Computed values

GeSi₂ (I4₁/amd, #141), +0.8% biaxial strain in the (001) plane by DFT-r2SCAN → volume per atom 21.1 Å³ per atom
Cd2Zn5Se7 (R3m) by DFT-PBEsol → volume per atom 23.9 Å³ per atom